Calculated properties

crystal, method, remark, result
a single Ge adatom on Fe(100), r²SCAN+rVV10, this method missed its lab check on barriers, "minimum activation energy for surface diffusion by hopping 1.268 eV; E_a (exchange mechanism, adatom with surface atom) 1.209 eV"
single Ru adatom on the Ta(110) surface whose outermost layer is one-quarter Ge, RPBE, not checked against measurements; a lower route may have been missed; probably depends on the cell's size; the clean slab's structure differs between functionals; the added element's arrangement is assumed, minimum activation energy for surface diffusion by hopping 1.030 eV
"lone Na ad-atom directly on TiN(100), with no layer in between", rev-vdW-DF2, the same calculation in r2SCAN+rVV10 missed its lab check on barriers; the program warned about an electronic state, minimum activation energy for surface diffusion by hopping 0.093 eV
single cobalt adatom on the (111) surface of platinum with quarter-monolayer carbon coverage, r²SCAN+rVV10, not checked against measurements; the added element's arrangement is assumed, minimum activation energy for surface diffusion by hopping 0.560 eV